First-principles data

| crystal | space group | functional | modulus of rigidity [GPa] | modulus of elasticity in tension [GPa] | Poisson's ratio ν | density ρ [g/cm3] | bulk modulus B [GPa] | universal anisotropy factor AU |
|---|---|---|---|---|---|---|---|---|
| Ca4P2Te | I-42d | r²SCAN+rVV10 | 29.6 | 73.7 | 0.25 | 3.26 | 48.3 | 0.32 |